- BiSbSeTe2 [Cm], +1.5% isotropic strain within the (001) plane: r2SCAN+rVV10 calculated direct band gap 0.471 eV
- Mg2H2O3, sheet: GGA-PBE E_vac − E_CBM 1.11 eV